According to r²SCAN, the Σ51 (772)[1-10] symmetric tilt grain boundary in bcc Ta (remark: may depend on the cell's size) has a minimum Ta-Ta distance of 2.62 Å.